Computed values

Q: What does r2SCAN give for titanium monoboride (TiB) (Cmcm, orthorhombic) (spin polarisation off)?
A: The energy of formation is -0.89 eV per atom.
In experiments on TiB (Pnma), the formation enthalpy is -160.25 kJ/mol (298 K).

Q: What does r2SCAN give for PdSn₂Y (Cmcm, orthorhombic)?
A: The energy of formation is -0.71 eV per atom.

Task: estimate the r2SCAN+rVV10 result for tin(II) hydrogen phosphate (SnHPO₄) (P2₁/c, monoclinic).
Answer: energy of formation -1.91 eV per atom

Task: estimate the r2SCAN+rVV10 result for AsSc₅Se₄ (I4/m, tetragonal).
Answer: energy of formation -1.82 eV per atom

Q: What does r2SCAN give for F₄₄HfPa₄Sr₇ (P1, triclinic)?
A: The energy of formation is -3.68 eV per atom.

Task: estimate the r2SCAN+U result for In₂O₇V₂ (P1̄, triclinic).
Answer: energy of formation -2.20 eV per atom

Q: What does r2SCAN give for Si2(CN2)N2 (Aea2)?
A: The energy of formation is -0.77 eV per atom.

Q: What does r2SCAN+U give for As₄Co₃Mg₃O₁₆ (P2₁/c, monoclinic)?
A: The energy of formation is -1.84 eV per atom.

Q: What does r2SCAN give for ZrCrSi (Pnma) (no spin)?
A: The energy of formation is -0.54 eV per atom.

Q: What does r2SCAN give for Ta10Al6B (P-31m)?
A: The energy of formation is -0.35 eV per atom.

Task: estimate the r2SCAN+rVV10 result for RbWOBr4 (C2/m).
Answer: energy of formation -1.35 eV per atom

Task: estimate the r2SCAN+rVV10 result for B1 barium selenide.
Answer: energy of formation -2.40 eV per atom
As measured, it has a formation enthalpy of -89 kcal/mol (298.15 K).

Q: What does r2SCAN+rVV10 give for CdRb₂SnTe₄ (I4̄2m, tetragonal)?
A: The energy of formation is -0.80 eV per atom.

Task: estimate the r2SCAN result for Co₂Hf₂Zn (P4/mbm, tetragonal).
Answer: energy of formation -0.23 eV per atom

Q: What does r2SCAN give for AcCrO₄Sr (I4mm, tetragonal)?
A: The energy of formation is -3.13 eV per atom.

Task: estimate the r2SCAN result for BCSc (P6₃/mmc, hexagonal).
Answer: energy of formation -0.65 eV per atom